Calculated properties

Crystal & Space group & Case & Method & Remark & Result \\
\hline
GaAlSb2 & P-4m2 & Si on Ga's site, an ordered alloy & r2SCAN+rVV10 with HSE06 band edges + a hydrogenic model with r2SCAN's band mass & spin-orbit coupling matters here, and is left out; this method missed its lab check & donor level (+1/0) above E$_{v}$ 1.08 eV; donor ionization energy (+1/0) 0.01 eV \\
ordered In$_{0.75}$Al$_{0.25}$As & P$\bar{4}$3m & Li dopant on an Al site, ordered alloy & DD-RSH-CAM & spin-orbit coupling matters here, and is left out; not converged with the cell's size & double acceptor level (-1/-2) above E$_{v}$ 0.21 eV; double acceptor level (-1/-2) below E$_{c}$ 0.94 eV \\
beta-Si$_{3}$N$_{4}$ & - & Ag interstitial & DD-RSH-CAM & a lower state may be missing; less sure for a partly filled d or f shell; a charge may not be stable; this method missed its lab check & donor level (+1/0) above E$_{v}$ 5.32 eV; donor ionization energy (+1/0) 1.55 eV; acceptor ionization energy (0/-1) 5.56 eV; acceptor level (0/-1) below E$_{c}$ 1.31 eV \\
Bi$_{3}$SbTe$_{6}$ & R$\bar{3}$m & Ar interstitial, ordered alloy & HSE06 & a lower state may be missing; spin-orbit coupling matters here, and is left out; the carriers may be the host's own; a charge may not be stable; the guest may have taken a host atom's site; this method missed its lab check & transition level (+4/0) above E$_{v}$ 0.03 eV; transition level (+4/0) below E$_{c}$ 0.69 eV \\